Simulation summary

We ran vdW-DF2 on AlNaCs2Cl6 [No. 225] and found that its bulk modulus is 26 GPa.

We ran SevenNet-l3i5 (machine-learned potential) on Hf2SrCaO6 [No. 38] and found that its bulk modulus is 146 GPa.

When CoBaOSe [No. 63] is calculated with SevenNet-l3i5 (machine-learned potential), the bulk modulus is 40 GPa.

We ran SevenNet-0 (machine-learned potential) on NiPtIr2Si4 [No. 6] and found that its bulk modulus is 154 GPa.

We ran PET-OMat-S (machine-learned potential) on PdPtSi2 [No. 6] and found that its bulk modulus is 159 GPa.

When NbAg3S4 [No. 215] is calculated with r2SCAN, the bulk modulus is 25 GPa.

When In3PAs2 [No. 44] is calculated with LDA, the bulk modulus is 63 GPa.

When cubic potassium cadmium fluoride is calculated with PBEsol, the bulk modulus is 64 GPa.